Computed values

At the DFT-LDA level, Bi4S3 (space group R-3m) (remark: doubtful: it includes the strain energy of another functional's geometry) shows a formation energy of -0.4 eV per atom.
According to MACE-MPA-0 (machine-learned potential), V5CrRu4 (space group P4/mmm) has a shear modulus (Hill average) of 81.51 GPa, a Young's modulus (Hill average) of 219.4 GPa, an elastic constant C11 of 346.0 GPa, an elastic constant C12 of 169.4 GPa, an elastic constant C13 of 203.5 GPa and an elastic constant C33 of 290.4 GPa.